Calculated properties

VASP (HSE06 on PBE+U geometries) gives Na–O in 25 nm of Ga24In12N36 a trap energy ET − EV of 0.8729 eV, an energy barrier for electron capture of 0.236 eV and a base-10 logarithm of the SRH lifetime τ_SRH of -6.83 s.
Our DFT code (r²SCAN) gives beryllium-doped GaSb containing 40 mol% AlSb, with a dopant concentration of 10^19.65 cm⁻³, grown at 700 °C and anion share 0.6 a log10 of the p-type carrier density in 1/cm³ of 19.65, an acceptor ionisation energy of 0.0177 eV, a log₁₀ of the concentration of compensating charges in cm⁻³ of 13.8, a log₁₀ solid solubility (cm⁻³) of 20.23 and a thermodynamic supersaturation of -0.277 eV.
r2SCAN predicts that TiGeSb (Pnma) has a net spin moment of 0.00 μB per atom.
r²SCAN+rVV10 gives the (110) surface of chalcopyrite ZnSiAs2 (I-42d) a surface formation energy of 0.91 J m⁻².
r2SCAN gives TaMnFeSi (F-43m, no. 216) an enthalpy of formation of -0.31 eV per atom.
optB86b-vdW predicts that YCBr (C2/m, no. 12) has a calculated VBM–CBM gap of 0.00 eV. Measurements on it find a band gap of 0 eV (a metal, no gap).
r²SCAN+rVV10 predicts that Nb3BrCl6 (I4/mmm, no. 139) has a mass density of 3.81 g/cm3, an E_compound − E_competing phases of 38 meV per atom and a cohesive energy Ec of 4.46 eV per atom.
VASP (PBE+U) predicts that Li–O in GaN has a trap energy ET − EV of 0.8984 eV, a capture barrier for holes of 0.0778 eV, a T_peak (DLTS) of 369 K and a radiative capture coefficient for electrons of 0.190 10⁻¹³ cm³/s.
VASP (LDA) gives knock-on displacement of germanium in germanium at a strain of −2% a minimum recoil energy for displacement of 8.22 eV, a return barrier of 0.990 eV and a pair relaxation volume of -10.3 Å³.
r2SCAN gives Cs2Ge2O3 (Pnma) an enthalpy of formation of -1.59 eV per atom.
r2SCAN predicts that LaNiGa3 (I4mm, no. 107) has a V/N of 18.7 Å³/atom.
r2SCAN gives ErNiSi2 (Cmcm, no. 63) an enthalpy of formation of -0.86 eV per atom.
r2SCAN gives AcRh3B2 (P6/mmm, no. 191) an enthalpy of formation of -0.63 eV per atom.
r²SCAN+rVV10 gives CdClF (P4/nmm, no. 129) a V/N of 16.4 Å³/atom.
r²SCAN+rVV10 predicts that AgNbOF4 (C2, no. 5) has a V/N of 13.9 Å³/atom.
r²SCAN+rVV10 gives CuTi2TaS6 (R-3, no. 148) a net spin moment of 0.00 μB per atom.